Calculated properties

W<sub>C</sub> in 4H-SiC (No. 186) (4H polytype, hexagonal C site, charge state +2, W relaxed off-center, resembling a vacancy-interstitial pair) was studied in DFT (PBEsol) (remark: from a small supercell, whose images affect the defect strongly), where its minimum principal value of the onsite force-constant tensor Φ<sub>ii</sub> of the tungsten atom equals 22.2 eV/Å², its intermediate principal on-site spring constant k<sub>mid</sub> of tungsten equals 37.8 eV/Å² and its on-site force constant of W along the stiffest direction equals 39.5 eV/Å².